Formula  Case  Theory  Remark  Initial-state chemical shift of the Zn 1s binding energy from its mean in the defect-free film [eV]  Initial-state Zn 1s core-level binding energy shift relative to the same atom in the defect-free structure [eV]
amorphous InZnO_x (In/Zn = 1/3)  Zn atom (bonded to 4 O; 3.07 Å from the defect) at an O vacancy with one H 3.4 Å away (charge -1; as H on metal; the missing O was bonded to 3 In and 1 Zn; the metals nearest to the vacant site are In at 1.7 Å, Zn at 2.0 Å, Zn at 2.2 Å, Zn at 2.7 Å and Zn at 3.0 Å)  r²SCAN  not checked against measurements; a learned potential made the glass; it may ionize in a larger cell; metals trap two of the electrons, and in HSE06 such forms are almost never as stable as charge +1; without the cell's charged background, about 0.2 eV higher per unit of positive charge; with the core hole its sign may differ  -0.06  -0.20
amorphous In-Ga-Zn oxide (In:Ga:Zn = 5:1:6)  Zn atom (bonded to 4 O; 3.27 Å from the defect) at an O vacancy with one H 2.6 Å away (charge -1; as H on metal; the missing O was bonded to 2 In and 2 Zn; the metals nearest to the vacant site are In at 1.6 Å, In at 1.9 Å, Zn at 2.6 Å, Zn at 2.7 Å and Zn at 2.9 Å)  r²SCAN  not checked against measurements; a learned potential made the glass; it may ionize in a larger cell; metals trap two of the electrons, and in HSE06 such forms are almost never as stable as charge +1; without the cell's charged background, about 0.2 eV higher per unit of positive charge; with the core hole its sign may differ  -0.31  -0.05
amorphous 1:1:2 indium-gallium-zinc oxide  Zn atom (bonded to 4 O; 2.98 Å from the defect) at an O vacancy holding two H (charge +2; as one H on metal and a hydroxyl; the missing O was bonded to 1 In, 1 Ga and 2 Zn; nearest metals Zn at 2.0 Å, Zn at 2.0 Å, In at 2.2 Å, Ga at 2.4 Å and Zn at 3.4 Å)  r²SCAN  not checked against measurements; a learned potential made the glass; without the cell's charged background, about 0.2 eV higher per unit of positive charge; with the core hole its sign may differ  -0.06  0.14
amorphous InZnO_x (In/Zn = 1/5)  Zn atom (bonded to 4 O; 3.75 Å from the defect) at an O vacancy (charge +2; the missing O was bonded to 4 Zn; nearest metals Zn at 2.2 Å, Zn at 2.2 Å, Zn at 2.3 Å, Zn at 2.6 Å and In at 2.9 Å)  r²SCAN  not checked against measurements; a learned potential made the glass; without the cell's charged background, about 0.2 eV higher per unit of positive charge; with the core hole its sign may differ  -0.13  0.03
amorphous Ga-Zn oxide (Ga:Zn = 1:2)  Zn atom (bonded to 5 O; 3.89 Å from the defect) at an O vacancy holding one H (charge +1; as H on metal; the missing O was bonded to 3 Ga; nearest metals Ga at 1.8 Å, Ga at 1.9 Å, Ga at 2.5 Å, Zn at 3.4 Å and Zn at 3.6 Å)  r²SCAN  not checked against measurements; a learned potential made the glass; includes a lasting rearrangement of the glass; without the cell's charged background, about 0.2 eV higher per unit of positive charge; with the core hole its sign may differ  0.16  0.10
amorphous In-Ga-Zn oxide (In:Ga:Zn = 3:2:1)  Zn atom (bonded to 4 O; 3.03 Å from the defect) at an O vacancy holding one H (charge -1; as H on metal; the missing O was bonded to 2 In, 1 Ga and 1 Zn; nearest metals Ga at 1.6 Å, In at 2.1 Å, In at 2.2 Å, Zn at 2.9 Å and Zn at 3.0 Å)  r²SCAN  not checked against measurements; a learned potential made the glass; it may ionize in a larger cell; metals trap two of the electrons, and in HSE06 such forms are almost never as stable as charge +1; without the cell's charged background, about 0.2 eV higher per unit of positive charge; with the core hole its sign may differ  -0.20  -0.06
amorphous GaZnO_x (Ga/Zn = 1/1)  Zn atom (neighbours O at 1.97, 2.05, 2.17 and 2.49 Å; H at 1.63 Å; nearest metal Ga at 2.90 Å; 1.63 Å from the defect) at an O vacancy with one H 2.5 Å away (charge -1; as H on metal; the missing O was bonded to 1 Ga and 2 Zn; the metals nearest to the vacant site are Ga at 1.6 Å, Zn at 1.7 Å, Zn at 2.2 Å, Ga at 2.9 Å and Ga at 3.3 Å)  r²SCAN  not checked against measurements; a learned potential made the glass; metals trap two of the electrons; without the cell's charged background, about 0.2 eV higher per unit of positive charge; with the core hole its sign may differ  0.33  0.29
amorphous 3:1:1 indium-gallium-zinc oxide  Zn atom (bonded to 6 O; 3.52 Å from the defect) at an O vacancy holding one H (charge +1; as H on metal; the missing O was bonded to 2 In and 2 Zn; nearest metals Zn at 1.7 Å, Zn at 1.8 Å, In at 2.5 Å, In at 2.7 Å and Zn at 3.6 Å)  r²SCAN  not checked against measurements; a learned potential made the glass; without the cell's charged background, about 0.2 eV higher per unit of positive charge; with the core hole its sign may differ  -0.14  -0.02
amorphous GaZnO_x (Ga/Zn = 5/1)  Zn atom (bonded to 4 O; 2.75 Å from the defect) at interstitial H (charge -1; as a hydroxyl; nearest metals Ga at 2.4 Å, Ga at 2.5 Å, Zn at 2.8 Å, Ga at 2.9 Å and Ga at 3.0 Å)  r²SCAN  not checked against measurements; a learned potential made the glass; metals trap two of the electrons; includes a lasting rearrangement of the glass; without the cell's charged background, about 0.2 eV higher per unit of positive charge; with the core hole its sign may differ  0.07  0.17
amorphous In-Zn oxide (In:Zn = 2:1)  Zn atom (bonded to 4 O; 3.46 Å from the defect) at an O vacancy holding two H (charge 0; as two H on metals; the missing O was bonded to 4 In; nearest metals In at 2.1 Å, In at 2.3 Å, In at 2.4 Å, In at 2.8 Å and Zn at 3.7 Å)  r²SCAN  not checked against measurements; a learned potential made the glass; with the core hole its sign may differ  0.27  -0.03
amorphous 1:3:6 indium-gallium-zinc oxide  Zn atom (bonded to 4 O; 3.50 Å from the defect) at an O vacancy holding one H (charge -1; as H on metal; the missing O was bonded to 1 Ga and 3 Zn; nearest metals Zn at 1.5 Å, Ga at 1.7 Å, Zn at 2.0 Å, Zn at 2.3 Å and Ga at 3.4 Å)  r²SCAN  not checked against measurements; a learned potential made the glass; metals trap two of the electrons, and in HSE06 such forms are almost never as stable as charge +1; without the cell's charged background, about 0.2 eV higher per unit of positive charge; with the core hole its sign may differ  0.17  -0.08
amorphous Ga-Zn oxide (Ga:Zn = 2:1)  Zn atom (bonded to 3 O; to 4 O without the defect; 2.57 Å from the defect) at an O vacancy (charge 0; the missing O was bonded to 2 Ga and 2 Zn; nearest metals Ga at 1.6 Å, Ga at 1.8 Å, Zn at 2.5 Å, Zn at 2.6 Å and Zn at 2.8 Å)  r²SCAN  not checked against measurements; a learned potential made the glass; with the core hole its sign may differ  0.61  0.44